First-principles data

compound  symmetry  system  functional  result
antimony(III) telluride (Sb2Te3)  R-3c  ε_[1-100] = -1%, uniaxial  DFT-PBEsol  total energy per atom referenced to zero strain -1.286 meV per atom; uniaxial stress (tension positive) 0.307 GPa
Al2 Cu12 Li1 Mg1  Imm2  biaxially strained by -0.8% in the (010) plane  DFT (r2SCAN)  longest center-to-vertex distance in the Li coordination polyhedron 2.582 Å; out-of-plane strain normal to (010) 0.395 %